r²SCAN run on HfZr2Co3Zn3In3 in Imm2 finished: lattice parameter a = 4.496 Å, unit-cell parameter b = 13.48 Å, c-axis lattice parameter = 6.352 Å, crystal density = 9.302 g/cm³, average nearest-neighbor distance = 2.736 Å, shortest Hf nearest-neighbour distance = 2.722 Å
PET-OMat-S (machine-learned potential) run on HfPt2Ge3 in Pm (remark: doubtful: it relaxed to a cell whose proportions differ from the given one's by over 8%; without LO-TO splitting) finished: ω_max(Γ) = 223 1/cm
r2SCAN+SOC run on InGa3P2Sb2 in R3m, strained +4.5% in shear between [11-20] and [1-100] finished: theoretical band gap Eg = 0.00 eV
PET-MAD-S 1.6 (machine-learned potential) run on Sn3Ge in C2/m finished: mean atomic volume = 32.3 Å^3/atom